| formula | system | method | remark | distance from the attacked Se to the leaving Se [Å] | distance from the attacked Se to the molecule's S [Å] | distance from the molecule's S to the transferred H [Å] | distance from the leaving Se to the transferred H [Å] |
|---|---|---|---|---|---|---|---|
| GeSe2 in non-crystalline form | reaction Se-Se + H2S → Se-SH + H-Se of one molecule with one Se-Se bond, at one 2.36 Å bond picked as typical, with the attacked Se bonded to 1 Ge and 1 Se, and the leaving Se to 1 Se and 1 Ge at an angle of 101° to the bond, in the product | r²SCAN+rVV10 | a learned potential made the glass | 3.32 | 2.20 | 5.02 | 1.49 |